{"formula": "Al4Ca", "sg": "I4/mmm", "case": "0.2 at.% excess Al", "xc": "RPBE + transition-state theory with r²SCAN vibrations", "remark": "the same calculation in r2SCAN missed its lab check on diffusion in compounds; a lower path may exist", "activation energy for net-transport (non-tracer) diffusion of Ca along the c axis at 300 °C [eV]": 4.90, "log10 of the mass-transport (non-tracer) diffusion coefficient of Ca along the c axis in cm²/s at 100 °C": -60.3, "log10 of the mass-transport (non-tracer) diffusion coefficient of Ca along the c axis in cm²/s at 300 °C": -37.2, "log10 of the mass-transport (non-tracer) diffusion coefficient of Ca along the c axis in cm²/s at 400 °C": -30.8}
{"formula": "CaSi", "sg": "Cmcm", "case": "at stoichiometry", "xc": "r²SCAN + transition-state theory with r²SCAN vibrations", "remark": "this method missed its lab check on diffusion in compounds; uses lower magnetic states in which it wasn't relaxed; a lower path may exist", "E_a of the net-transport (non-tracer) diffusivity of Ca along b at 300 °C [eV]": 2.66, "base-10 logarithm of the net-transport diffusion coefficient of calcium along [010], as distinct from its tracer value, in cm²/s at 100 °C": -36.6, "base-10 logarithm of the net-transport diffusion coefficient of calcium along [010], as distinct from its tracer value, in cm²/s at 300 °C": -24.0, "base-10 logarithm of the net-transport diffusion coefficient of calcium along [010], as distinct from its tracer value, in cm²/s at 400 °C": -20.6, "pre-exponential factor of the net-transport (non-tracer) diffusion coefficient of Ca along the b axis [cm²/s]": 0.2, "b-axis diffusion activation volume of Ca for net transport, not tracer diffusion [atomic volumes]": 1.35}
{"formula": "Al2Ca", "sg": "Fd-3m", "case": "0.2 atomic percent excess aluminum", "xc": "r²SCAN + transition-state theory with r²SCAN vibrations", "remark": "this method missed its lab check on diffusion in compounds; a lower path may exist", "E_a of the net-transport (non-tracer) diffusivity of Ca at 300 °C [eV]": 1.24, "log10 of the mass-transport (non-tracer) diffusion coefficient of Ca in cm²/s at 100 °C": -21.0, "log10 of the mass-transport (non-tracer) diffusion coefficient of Ca in cm²/s at 300 °C": -15.1, "log10 of the mass-transport (non-tracer) diffusion coefficient of Ca in cm²/s at 400 °C": -13.5, "pre-exponential factor of the net-transport (not tracer) diffusion coefficient of Ca [cm²/s]": 6e-05, "ΔV* for Ca diffusion (net transport, not tracer) [atomic volumes]": 1.34}
{"formula": "CaSi2", "sg": "R-3m", "case": "0.2 atomic percent excess calcium", "xc": "PBEsol + transition-state theory with r²SCAN vibrations", "remark": "the same calculation in r2SCAN missed its lab check on diffusion in compounds; a lower path may exist", "activation energy for net-transport (non-tracer) diffusion of Ca in the basal plane at 300 °C [eV]": 2.44, "common logarithm of the basal-plane net-transport diffusivity (not the tracer value) of calcium in cm²/s at 100 °C": -35.5, "common logarithm of the basal-plane net-transport diffusivity (not the tracer value) of calcium in cm²/s at 300 °C": -24.1, "common logarithm of the basal-plane net-transport diffusivity (not the tracer value) of calcium in cm²/s at 400 °C": -20.9}